* insertion channel of the AlCl + H3Ge-Cl reaction: CCSD(T) at the basis limit precursor complex binding energy 16.14 kJ mol⁻¹, energy barrier of the insertion reaction 56.96 kJ mol⁻¹, ΔE_rxn -183.48 kJ mol⁻¹